Simulation summary

Q: What does r²SCAN give for C on N's site next to Ga on Al's site in wurtzite AlN (space group P63mc) (charge -1, C3v symmetry, atom: the defect's C, with 3 Al and 1 Ga as neighbours)?
A: The largest eigenvalue of the on-site force-constant matrix (all other atoms held fixed) is 26.9 eV/Å², the second-largest eigenvalue of the single-atom Hessian (all other atoms frozen) is 26.8 eV/Å² and the smallest eigenvalue of the on-site force-constant matrix with all other atoms held fixed is 23.2 eV/Å².

Task: estimate the r²SCAN result for a boron–boron defect pair (B_Si–B_C) in 3C-silicon carbide (3C polytype, charge 0, C3v symmetry, atom: the defect's B nearest to Si, with 3 Si as neighbours).
Answer: largest eigenvalue of the on-site force-constant matrix (all other atoms held fixed) 26.5 eV/Å², second-largest eigenvalue of the single-atom Hessian (all other atoms frozen) 26.4 eV/Å² and smallest eigenvalue of the on-site force-constant matrix with all other atoms held fixed 6.80 eV/Å²

Q: What does r²SCAN give for a hydrogen–nitrogen defect pair (H_i–N_O) in rutile germanium oxide (space group P42/mnm, tetragonal) (charge +1, Cs symmetry, atom: the defect's H, with 1 O as neighbours)?
A: The largest eigenvalue of the on-site force-constant matrix (all other atoms held fixed) is 38.1 eV/Å², the second-largest eigenvalue of the single-atom Hessian (all other atoms frozen) is 5.88 eV/Å², the smallest eigenvalue of the on-site force-constant matrix with all other atoms held fixed is 2.93 eV/Å² and the EZP(H) − EZP(D) in the harmonic approximation is 95 meV.

Q: What does r²SCAN give for a silicon–aluminum defect pair (Si_Zr–Al_Zr) in monoclinic zirconium oxide (charge -1, C1 symmetry, atom: the defect's Si, with 4 O as neighbours)?
A: The largest eigenvalue of the on-site force-constant matrix (all other atoms held fixed) is 45.5 eV/Å², the second-largest eigenvalue of the single-atom Hessian (all other atoms frozen) is 40.9 eV/Å² and the smallest eigenvalue of the on-site force-constant matrix with all other atoms held fixed is 29.0 eV/Å².